[r²SCAN] Rh at the coincidence boundary between Mo (001) and TiN (001), optimal segregation site, A = 0.79 nm² per solute, coincidence lattice of 8:9 surface meshes, azimuthal rotation 45°, TiN strained by -0.7% and -0.7% (remark: an idealized interface, with no sites tried inside the TiN): d_min(Rh-Ti) at the Rh solute = 2.40 Å, d_min(Rh-Mo) at the Rh solute = 2.66 Å, net Bader charge of the Rh solute = -1.18 e, atomic volume of the Rh solute (Voronoi) = 15.2 Å3